{"formula": "C interstitial near the SiO2/4H-SiC(1-100) interface", "case": "0.1 Å into the amorphous SiO2 from interface 1, bonded to 1 C + 1 O + 1 Si at charge +2, bonded to 1 C + 3 Si at charge -2", "xc": "HISS", "remark": "one site in one model; a metastable level in HSE06; the same calculation in HSE06 missed its lab check", "(+2/+1) charge transition level above the VBM of 4H-SiC [eV]": 1.19}